Calculated properties

Within r²SCAN, the Σ5 (310)[001] symmetric tilt coincidence-site-lattice boundary in CsCl-type NiAl with Cl occupying the Ni site (substituting for Ni 0.6 Å from the boundary plane, one solute atom per 0.78 nm²) (remark: not checked against measurements; the solute relaxes over 1 Å off that site) is found to have an E_seg relative to a substitutional site in bulk NiAl (negative if bound) of -2.00 eV.